DFT results

Mg3Se2S in Cc; r2SCAN; bulk modulus 53 GPa
Hf5O2 in C2/c; r2SCAN; bulk modulus 168 GPa
Ti5CN4 in R-3m; r2SCAN; bulk modulus 289 GPa
Nb5Al2C3 in R-3m; r2SCAN; bulk modulus 201 GPa
La2ZnBi4 in P-4m2; r²SCAN+rVV10; bulk modulus 57 GPa
ScHfZr in Cmcm; r2SCAN; bulk modulus 85 GPa
Ni4Cu3Si in I4/mmm; r2SCAN; bulk modulus 204 GPa
Ti₂NbB₄ in Imm2; r2SCAN; bulk modulus 251 GPa